{"compound": "Mn6FeAlO2", "space_group": "Fm-3m", "method": "LDA+U", "computed band gap [eV]": 0.0}